formula	system	functional	remark	result
amorphous In-Zn-O with In:Zn = 2:1	Zn atom (bonded to 4 O; 3.87 Å from the defect) at an O vacancy holding two H (charge 0; as two H on metals; the missing O was bonded to 4 In; nearest metals In at 2.1 Å, In at 2.3 Å, In at 2.4 Å, In at 2.8 Å and Zn at 3.7 Å)	LAK on r²SCAN geometries	such values missed their lab check; a learned potential made the glass	⁶⁷Zn NQCC (C_Q) 15.8 MHz
amorphous 3:1:1 indium-gallium-zinc oxide	O atom (neighbours Ga at 1.89 Å (which has 4 O), In at 2.17 Å (6 O), In at 2.20 Å (6 O), In at 2.29 Å (5 O)), defect-free, melt-quenched sample 6, broadened by 1 eV, energy scale aligned to the experimental peak of ZnO	LAK with a full core hole on r²SCAN geometries	not checked against measurements; a learned potential made the glass	O K-edge absorption intensity at the top of peak 1 of 3 (as a cross section) 0.81 Mb; absolute height of the 2nd of 3 peaks in the oxygen K-edge absorption spectrum 0.95 Mb; O K-edge XANES intensity at the top of peak 3 of 3 (as a cross section) 0.47 Mb